Computed values

The (100) surface of InAl2Sb3 (space group C2) (20.0 Å film) was studied in SevenNet-l3i5 (machine-learned potential), where its γ_surf equals 0.4 J/m2. the orthorhombic ordered InAs0.4Sb0.6(1 0 0) surface (space group #44) (thickness t = 9.0 Å) was studied in PBEsol+D3 (remark: doubtful: it includes the strain energy of another functional's geometry), where its γ_surf equals 0.6 J/m2.